DFT results

According to r2SCAN meta-GGA, CuZrHf$_2$ [P4/mmm] has a compression modulus of 115 GPa.
At the r2SCAN meta-GGA level, Mg2NiGa3 [Cmcm] shows a compression modulus of 86 GPa.
At the r2SCAN meta-GGA level, ZnPdIrMg [F-43m] shows a compression modulus of 162 GPa.
According to r2SCAN meta-GGA, Sn$_2$AgRh$_2$ [P4/mbm] has a compression modulus of 149 GPa.
At the r2SCAN meta-GGA level, Sn$_3$IrSr$_3$ [C2/m] shows a compression modulus of 46 GPa.
At the r2SCAN meta-GGA level, Al$_7$Au$_{16}$Zr$_6$ [Fm-3m] shows a compression modulus of 143 GPa.
According to r2SCAN+U, CaFeO$_5$As [P2$_1$2$_1$2$_1$] has a compression modulus of 79 GPa.
At the r2SCAN meta-GGA level, Al$_4$Ir$_2$CoLa [R-3m] shows a compression modulus of 122 GPa.
At the r2SCAN meta-GGA level, C1b AgMgAs shows a compression modulus of 67 GPa.
At the r2SCAN meta-GGA level, Pt$_3$FeO$_8$ [P6$_3$mc] shows a compression modulus of 126 GPa.
At the r2SCAN meta-GGA level, Al$_6$Ag$_6$Sr [Immm] shows a compression modulus of 86 GPa.
According to r2SCAN+rVV10, LaYBi2 [R-3m] has a compression modulus of 56 GPa.
According to r2SCAN meta-GGA, RuCu$_2$Ba$_3$O$_9$ [P-3m1] has a compression modulus of 125 GPa.
According to r2SCAN meta-GGA, Al$_6$PtGd$_2$Si$_4$ [R-3m] has a compression modulus of 90 GPa.
At the r2SCAN meta-GGA level, WNi9Al2 [P4/mmm] shows a compression modulus of 222 GPa.
At the r2SCAN meta-GGA level, Rh$_7$Ca$_4$Sb$_6$ [Im-3m] shows a compression modulus of 108 GPa.